Task: estimate the PBEsol result for grain boundary diffusion of N in bcc W along the Σ3(112)[1-10] symmetric tilt boundary (remark: the same calculation in r2SCAN missed its lab check).
Answer: relative energy of substitutional N, referenced to the most stable N state there 2.17 eV and excess energy of N on an interstitial site over the most favorable N configuration there 0.00 eV

Q: What does PBEsol give for N diffusion along the Σ5 (001) twist grain boundary in bcc Mo (remark: the same calculation in r2SCAN missed its lab check)?
A: The relative energy of substitutional N, referenced to the most stable N state there is 1.91 eV and the excess energy of N on an interstitial site over the most favorable N configuration there is 0.00 eV.